Computed values

formula, symmetry, system, method, remark, A_iso(¹⁷⁷Hf) [MHz], b(¹⁷⁷Hf) in A∥ = a + 2b [MHz]
monoclinic hafnium oxide, P21/c, "O vacancy defect neighboring Hf-site Mg, charge -1, spin 1/2, on the O site with 3 Hf at a mean 2.08 Å, about C1 symmetry, nucleus: Hf with 6 O at 2.03 to 2.23 Å, with the most spin", r²SCAN on HSE06 geometries, "hardly checked against measurements for such a metal; the orbital term is left out, and may be large; the isotropic part lacks core polarization", 230, 14.0
hafnium silicate, I41/amd, "Hf-site Ge, charge -1, spin 1/2, about C2v symmetry, nucleus: Hf with 8 O at 2.10 to 2.26 Å, 6.59 Å from the atom with the most spin, mean of 4 alike", r²SCAN on HSE06 geometries, this charge is never the stable one; the isotropic part lacks core polarization, 3.41, 0.21
HZO, Pc, "Zr-site La, polar orthorhombic phase, Hf and Zr in alternate (001) planes, charge 0, spin 1/2, about C1 symmetry, nucleus: Hf with 7 O at 2.02 to 2.27 Å, 4.02 Å from the atom with the most spin", PBEsol on HSE06 geometries, "a lower, rearranged state exists; the isotropic part lacks core polarization", 9.30, 5.15